{"compound": "Bi1 Lu1 Se2", "space_group": "R-3m, No. 166", "method": "Meep, on r2SCAN+rVV10", "extinction ratio of the wire-grid polariser at a wavelength of 248 nm [dB]": 16.3, "wire grid polarizer transmission (248 nm) [%]": 41}